DFT results

Fe3Ni4Ga (space group I4/mmm), neutral Fe vacancy / r²SCAN / change in total cell magnetization due to one vacancy: -3.17 μ_B
trigonal Ir2Pt (space group P-3m1), (01-11) surface plane / r2SCAN+rVV10 / vacuum work function: 5.67 eV